scalar-relativistic MP2 gives the isolated neutral H–Li diatomic system (lowest-energy electronic solution found, head-on encounter, energy as E_CM) (remark: not checked against measurements; less sure, as one determinant describes the pair poorly) an internuclear separation at closest approach for E = 30 eV of 0.3947 Å.
scalar-relativistic LDA predicts that an isolated pair of neutral Mo and Hg atoms (lowest electronic state found, head-on collision, by centre-of-mass energy) (remark: not checked against measurements) has an internuclear separation at closest approach for E = 1000 eV of 0.737 Å and an internuclear separation at closest approach for E = 3000 eV of 0.538 Å.
scalar-relativistic CCSD(T) predicts that an isolated pair of neutral Rb and Rh atoms (lowest electronic state found, head-on collision, by centre-of-mass energy) (remark: not checked against measurements) has an internuclear separation at closest approach for E = 1 eV of 1.886 Å, an internuclear separation at closest approach for E = 3 eV of 1.783 Å, an internuclear separation at closest approach for E = 10 eV of 1.598 Å, an internuclear separation at closest approach for E = 30 eV of 1.386 Å, an internuclear separation at closest approach for E = 100 eV of 1.131 Å and an internuclear separation at closest approach for E = 300 eV of 0.905 Å.
scalar-relativistic Hartree-Fock gives an isolated pair of neutral Cr and Sb atoms (lowest electronic state found, head-on collision, by centre-of-mass energy) (remark: not checked against measurements) an internuclear separation at closest approach for E = 1000 eV of 0.614 Å and an internuclear separation at closest approach for E = 3000 eV of 0.4334 Å.
scalar-relativistic ωB97M-V gives an isolated pair of neutral Nb and Tc atoms (lowest electronic state found, head-on collision, by centre-of-mass energy) (remark: not checked against measurements) an internuclear separation at closest approach for E = 1 eV of 1.592 Å, an internuclear separation at closest approach for E = 3 eV of 1.549 Å, an internuclear separation at closest approach for E = 10 eV of 1.453 Å, an internuclear separation at closest approach for E = 30 eV of 1.310 Å, an internuclear separation at closest approach for E = 100 eV of 1.104 Å and an internuclear separation at closest approach for E = 300 eV of 0.901 Å.
scalar-relativistic Hartree-Fock predicts that the isolated neutral N–In diatomic system (lowest-energy electronic solution found, head-on encounter, energy as E_CM) (remark: not checked against measurements) has an internuclear separation at closest approach for E = 1000 eV of 0.4449 Å and an internuclear separation at closest approach for E = 3000 eV of 0.2855 Å.
scalar-relativistic LDA predicts that the isolated neutral Ga–W diatomic system (lowest-energy electronic solution found, head-on encounter, energy as E_CM) (remark: not checked against measurements; lacks spin-orbit coupling, which matters here) has an internuclear separation at closest approach for E = 1 eV of 1.880 Å, an internuclear separation at closest approach for E = 3 eV of 1.784 Å, an internuclear separation at closest approach for E = 10 eV of 1.591 Å, an internuclear separation at closest approach for E = 30 eV of 1.369 Å and an internuclear separation at closest approach for E = 100 eV of 1.109 Å.
scalar-relativistic LDA predicts that the isolated neutral Fe–Ba diatomic system (lowest-energy electronic solution found, head-on encounter, energy as E_CM) (remark: not checked against measurements) has an internuclear separation at closest approach for E = 1000 eV of 0.622 Å and an internuclear separation at closest approach for E = 3000 eV of 0.4481 Å.
scalar-relativistic ωB97M-V predicts that the isolated neutral K–Nb diatomic system (lowest-energy electronic solution found, head-on encounter, energy as E_CM) (remark: not checked against measurements) has an internuclear separation at closest approach for E = 1 eV of 2.193 Å, an internuclear separation at closest approach for E = 3 eV of 1.931 Å, an internuclear separation at closest approach for E = 10 eV of 1.643 Å, an internuclear separation at closest approach for E = 30 eV of 1.368 Å, an internuclear separation at closest approach for E = 100 eV of 1.062 Å and an internuclear separation at closest approach for E = 300 eV of 0.812 Å.
scalar-relativistic MP2 predicts that an isolated pair of neutral Ba and W atoms (lowest electronic state found, head-on collision, by centre-of-mass energy) (remark: not checked against measurements; lacks spin-orbit coupling, which matters here) has an internuclear separation at closest approach for E = 10 eV of 1.760 Å, an internuclear separation at closest approach for E = 30 eV of 1.544 Å and an internuclear separation at closest approach for E = 100 eV of 1.268 Å.
scalar-relativistic MP2 predicts that the isolated neutral Ru–La diatomic system (lowest-energy electronic solution found, head-on encounter, energy as E_CM) (remark: not checked against measurements; less sure, as one determinant describes the pair poorly; far from CCSD(T), as second order isn't enough) has an internuclear separation at closest approach for E = 1 eV of 1.652 Å and an internuclear separation at closest approach for E = 3 eV of 1.618 Å.
scalar-relativistic Hartree-Fock predicts that an isolated pair of neutral Rh and Pd atoms (lowest electronic state found, head-on collision, by centre-of-mass energy) (remark: not checked against measurements) has an internuclear separation at closest approach for E = 3000 eV of 0.4984 Å.
scalar-relativistic MP2 predicts that an isolated pair of neutral Ir and Pb atoms (lowest electronic state found, head-on collision, by centre-of-mass energy) (remark: not checked against measurements; lacks spin-orbit coupling, which matters here) has an internuclear separation at closest approach for E = 1 eV of 1.937 Å, an internuclear separation at closest approach for E = 3 eV of 1.879 Å, an internuclear separation at closest approach for E = 10 eV of 1.746 Å, an internuclear separation at closest approach for E = 30 eV of 1.559 Å and an internuclear separation at closest approach for E = 100 eV of 1.300 Å.
scalar-relativistic MP2 gives the isolated neutral Tc–Cd diatomic system (lowest-energy electronic solution found, head-on encounter, energy as E_CM) (remark: not checked against measurements) an internuclear separation at closest approach for E = 1 eV of 2.254 Å, an internuclear separation at closest approach for E = 3 eV of 2.049 Å, an internuclear separation at closest approach for E = 10 eV of 1.775 Å, an internuclear separation at closest approach for E = 30 eV of 1.494 Å, an internuclear separation at closest approach for E = 100 eV of 1.184 Å and an internuclear separation at closest approach for E = 300 eV of 0.931 Å.
scalar-relativistic ωB97M-V predicts that the isolated neutral Te–Hg diatomic system (lowest-energy electronic solution found, head-on encounter, energy as E_CM) (remark: not checked against measurements) has an internuclear separation at closest approach for E = 1000 eV of 0.777 Å and an internuclear separation at closest approach for E = 3000 eV of 0.571 Å.
scalar-relativistic Hartree-Fock predicts that an isolated pair of neutral V and As atoms (lowest electronic state found, head-on collision, by centre-of-mass energy) (remark: not checked against measurements) has an internuclear separation at closest approach for E = 3000 eV of 0.3781 Å.
scalar-relativistic CCSD(T) gives the isolated neutral Al–Cd diatomic system (lowest-energy electronic solution found, head-on encounter, energy as E_CM) (remark: not checked against measurements) an internuclear separation at closest approach for E = 1000 eV of 0.529 Å and an internuclear separation at closest approach for E = 3000 eV of 0.3576 Å.
scalar-relativistic Hartree-Fock predicts that the isolated neutral N–Bi diatomic system (lowest-energy electronic solution found, head-on encounter, energy as E_CM) (remark: not checked against measurements) has an internuclear separation at closest approach for E = 1000 eV of 0.4926 Å and an internuclear separation at closest approach for E = 3000 eV of 0.3276 Å.
scalar-relativistic r2SCAN gives the isolated neutral Rb–In diatomic system (lowest-energy electronic solution found, head-on encounter, energy as E_CM) (remark: not checked against measurements) an internuclear separation at closest approach for E = 1000 eV of 0.682 Å and an internuclear separation at closest approach for E = 3000 eV of 0.4797 Å.
scalar-relativistic MP2 predicts that an isolated pair of neutral Mn and Ni atoms (lowest electronic state found, head-on collision, by centre-of-mass energy) (remark: not checked against measurements) has an internuclear separation at closest approach for E = 100 eV of 0.916 Å, an internuclear separation at closest approach for E = 300 eV of 0.712 Å and an internuclear separation at closest approach for E = 3000 eV of 0.3649 Å.
scalar-relativistic MP2 gives the isolated neutral As–Ta diatomic system (lowest-energy electronic solution found, head-on encounter, energy as E_CM) (remark: not checked against measurements; lacks spin-orbit coupling, which matters here) an internuclear separation at closest approach for E = 1 eV of 1.774 Å, an internuclear separation at closest approach for E = 3 eV of 1.718 Å, an internuclear separation at closest approach for E = 10 eV of 1.592 Å, an internuclear separation at closest approach for E = 30 eV of 1.396 Å and an internuclear separation at closest approach for E = 100 eV of 1.133 Å.
scalar-relativistic CCSD(T) gives the isolated neutral Ne–Sb diatomic system (lowest-energy electronic solution found, head-on encounter, energy as E_CM) (remark: not checked against measurements) an internuclear separation at closest approach for E = 1000 eV of 0.500 Å and an internuclear separation at closest approach for E = 3000 eV of 0.331 Å.
scalar-relativistic ωB97M-V gives an isolated pair of neutral Zr and Pt atoms (lowest electronic state found, head-on collision, by centre-of-mass energy) (remark: not checked against measurements; lacks spin-orbit coupling, which matters here) an internuclear separation at closest approach for E = 1 eV of 1.763 Å, an internuclear separation at closest approach for E = 3 eV of 1.708 Å, an internuclear separation at closest approach for E = 10 eV of 1.586 Å, an internuclear separation at closest approach for E = 30 eV of 1.411 Å and an internuclear separation at closest approach for E = 100 eV of 1.176 Å.
scalar-relativistic r2SCAN gives the isolated neutral Si–Hf diatomic system (lowest-energy electronic solution found, head-on encounter, energy as E_CM) (remark: not checked against measurements; lacks spin-orbit coupling, which matters here) an internuclear separation at closest approach for E = 1 eV of 1.799 Å, an internuclear separation at closest approach for E = 3 eV of 1.714 Å, an internuclear separation at closest approach for E = 10 eV of 1.534 Å, an internuclear separation at closest approach for E = 30 eV of 1.301 Å and an internuclear separation at closest approach for E = 100 eV of 1.035 Å.